Computed values

With HSE06, on the structure from HSEsol, we obtain for I-Cu2WS4 (space group I-42m) an optical dielectric constant ε<sub>∞</sub> calculated with HSE06 of 5.28. Calculations on BaLa<sub>2</sub>S<sub>4</sub> (space group I-42d) with HSE06, on the structure from r2SCAN+rVV10 yield an optical dielectric constant ε<sub>∞</sub> calculated with HSE06 of 6.28.